Calculated properties

OFR2 predicts that V2SbS (R3m) has a volume of 16.1 Å³ per atom.